Crystal; System; Method; Remark; Result
diffusion of the Ti vacancy along the coherent interface of C54 TiSi2(001) with O-terminated α-quartz SiO2(0001); matched at 1:1 surface cells, rotated by 0.1°, SiO2 strained by -2.9% and -3.4%, with a the shortest axis and c the longest; GGA-PBEsol; "the same calculation in r2SCAN missed its lab check; an idealized interface"; "migration barrier along [110] 2.53 eV; migration energy barrier for the in-plane direction perpendicular to [110] 2.53 eV; migration barrier along the easiest direction, referenced to bulk -1.32 eV; migration barrier in the easiest direction minus the bulk's, plus the segregation energy -3.19 eV"
amorphous Al₂O₃ bearing 7.2 fluorine atoms per square nanometer; "F atom (in CF; bonded to C) of reacted CF2 (split into CF (on Al and O) and F (on Al)), coverage 0.90 per nm²"; HSE06 ΔSCF on r²SCAN+rVV10 geometries; "its lab check passed, but had no case like this; one small patch, and a learned potential made the glass; the surface is metastable, as it has a lower form; other products may be lower"; F 1s binding energy (referenced to the vacuum level of the adsorbate-free surface, calibrated to one measured line) 693.95 eV